Calculated properties

When ThFe2Ge2 (I4/mmm, no. 139) is calculated with SG4, the near-Fermi-level density of states (DOS, window half-width ≈ 0.4 eV) is 0.800 states/eV per atom.
We ran r2SCAN on the (001) surface of Pt6Cu5Sb (Immm) (5.9 Å film) and found that its near-Fermi-level density of states (DOS, window half-width ≈ 0.2 eV) is 0.619 states/eV per atom.
When Cu substituting for Ag in SrAg2Al3 (P6/mmm) (1 in 12) is calculated with PBEsol, the near-Fermi-level density of states (DOS, window half-width ≈ 0.4 eV) is 0.283 states/eV per atom.
We ran rev-vdW-DF2 on a (11-20) slab of CuIrS2 (R-3m, no. 166) (slab thickness = 14.3 Å) and found that its calculated E_g^dir is 0.216 eV.
We ran PBEsol on AgTlGeF6 (P312, no. 149) and found that its elastic stiffness constant C13 is 17.09 GPa, its elastic stiffness constant C33 is 22.17 GPa, its elastic stiffness constant C44 is 9.16 GPa and its Poisson's ratio (Hill) is 0.396.
We ran HSE12s on Ca3Ag2Zn7 (C2/m, no. 12) and found that its near-Fermi-level density of states (DOS, window half-width ≈ 0.4 eV) is 0.386 states/eV per atom.
We ran r2SCAN on a substitutional Rh impurity at the Co site (RhCo) in a sheet of CoAlCl6 (1 out of 4) and found that its substitution energy is -0.05 eV.
When a (100) slab of MgLaNO (Pca21, no. 29) (slab thickness = 8.5 Å) is calculated with HISS, the calculated E_g^dir is 2.999 eV.
When a (001) slab of CsHg2GaTe4 (I222, no. 23) (slab thickness = 14.1 Å) is calculated with HSE06, the ionization potential is 5.79 eV.
When a substitutional Ga impurity at the Al site (GaAl) (next to 9 Al and 3 Mo) in MoAl5 (R-3c, no. 167) (1 out of 40) is calculated with r2SCAN+rVV10, the substitution energy is 0.33 eV.
When LaPdAs (P63/mmc, no. 194) is calculated with BEEF-vdW (remark: doubtful: the average over energy may be far from the value at the Fermi level itself, and can even change the other way), the near-Fermi-level density of states (DOS, window half-width ≈ 0.4 eV) is 0.487 states/eV per atom.
When the (110) surface of YRhPdIn (F-43m) (9.4 Å film) is calculated with r2SCAN+D3(BJ)-ATM+SOC, the surface energy σ is 1.27 J/m².
We ran PBEsol on Co6Ni3Cu (Amm2, no. 38) and found that its incompressibility is 230 GPa.
We ran HSE06 on ZrTi2N4 (Cmcm, no. 63) and found that its formation enthalpy is -1.63 eV per atom.
When a film with its surfaces parallel to the (10-10) planes of LaScPd2Ga2 (thickness ~12 Å, Zn replacing the outermost Ga atoms) is calculated with optPBE-vdW, the WF is 4.34 eV.
We ran r2SCAN+SOC on a neutral In vacancy defect (VIn) (site 1 of 3) in In5AlSb6 (P-4m2, no. 115) (24-atom supercell, referenced to the pure elements) (remark: doubtful: it includes the strain energy of another functional's geometry) and found that its formation enthalpy is 2.78 eV.